First-principles data

Compound; System; Method; Remark; Energy barrier of the most facile single hop [eV]
an extra Na atom in amorphous Ir45Ta55; relaxed from the largest voids, mean over sites; PBEsol on r²SCAN geometries; "the same calculation in r2SCAN missed its lab check; a learned potential made the glass; single hops understate the barrier to diffusion"; 1.49
an extra Ti atom in amorphous Zr41Si11N48; relaxed from the largest voids, mean over sites; RPBE on r²SCAN geometries; "the same calculation in r2SCAN missed its lab check; a learned potential made the glass; the electronic state varies in some hops; single hops understate the barrier to diffusion"; 1.03